| crystal | symmetry | functional | volume per atom [Å3/atom] |
|---|---|---|---|
| FeHf2B2 | Cmmm | DFT (r2SCAN) | 12 |
| Ga2InAg | P2_1/m | DFT (r2SCAN) | 20 |
| CuTl2F4 | I4/mmm | DFT (r2SCAN) | 17 |
| ZnY2Te4 | Pnma | r2SCAN+rVV10 | 33 |
| V3O5F3 | Cc | r2SCAN+U | 11 |
| Y3Pt8In | R3m | DFT (r2SCAN) | 18 |
| RhCaB4 | Cmmm | DFT (r2SCAN) | 10 |
| Bi2IrBa | Cmcm | r2SCAN+rVV10 | 30 |
| UScK2Te4 | P2/m | r2SCAN+rVV10 | 35 |
| C26H24Br2CoN4O8 | P-1 | r2SCAN+rVV10 | 10 |
| CdMgS2 | I4_1/amd | DFT (r2SCAN) | 19 |
| NiFeZr2Sb2 | I-42d | DFT (r2SCAN) | 19 |
| Sr2RhGa6 | P-3m1 | DFT (r2SCAN) | 20 |
| Y3CSb | Cmmm | DFT (r2SCAN) | 24 |
| Ba2CaPd4Sn3 | P-4m2 | DFT (r2SCAN) | 25 |
| BiSnSc4N | Cmcm | DFT (r2SCAN) | 21 |